Calculated properties

With r2SCAN, we obtain for a (110)-oriented surface of CaYCu2Ga4 (Amm2, no. 38) (thickness t = 7.1 Å) a work function of 3.1 eV.
With PBEsol, we obtain for a (0001)-oriented surface of Cu2Ni3Ge2 (R-3m, no. 166) (thickness t = 12.3 Å) a work function of 4.3 eV.
With HSE06, we obtain for a (110)-oriented surface of Zr3Ti2Ag (P4/mmm, no. 123) (thickness t = 8.7 Å) a work function of 3.9 eV.
Calculations on a sheet of InAlTe3 (R3m) (1 layer) with vdW-DF3-opt1 (remark: doubtful) yield a work function of 5.4 eV.
With r2SCAN, we obtain for a (001)-oriented surface of Ni2B (Pnma, no. 62) (thickness t = 9.3 Å) a work function of 4.8 eV.
With r2SCAN+D3(BJ), we obtain for a 2D form of YGaI (P-3m1, no. 164) (2-layer slab) a work function of 4.1 eV.
With HSE06, we obtain for a (001)-oriented surface of BaAuGa (P213, no. 198) (thickness t = 13.8 Å) a work function of 2.7 eV.
With PBEsol, we obtain for a (100)-oriented surface of TaV5C4 (C2/m, no. 12) (thickness t = 18.4 Å) a work function of 4.4 eV.